Simulation summary

Calculations on an O atom (of a hydroxyl; neighbours Ga at 1.87 Å (which has 5 O), In at 2.10 Å (6 O); H at 0.995 Å; 1.0 Å from the defect) at interstitial H (charge +1; as a hydroxyl; nearest metals Ga at 2.3 Å, In at 2.6 Å, Ga at 2.6 Å, Zn at 2.7 Å and Ga at 2.9 Å) in amorphous InGaZnO4 with r2SCAN with half a core hole (remark: such values missed their lab check; a learned potential made the glass) yield a shift of the onset of the O K-edge absorption (relative to the same atom without the defect) of 2.39 eV and a shift of the centroid of the O K-edge absorption (relative to the same atom without the defect) of 1.54 eV.